r2SCAN meta-GGA run on amorphous InGaZnO4 of low density (5.53 g/cm³), O atom (bonded to 1 In, 1 Ga and 2 Zn; 2.72 Å from the defect) at an O vacancy holding two H (charge 0; as two H on metals; the missing O was bonded to 4 In; nearest metals In at 2.1 Å, In at 2.3 Å, In at 2.3 Å, In at 2.5 Å and Zn at 3.5 Å) (remark: such values missed their lab check; a learned potential made the glass; the structure isn't a minimum in HSE06) finished: quadrupole coupling C_Q of ¹⁷O = 3.43 MHz, field-gradient asymmetry η = 0.51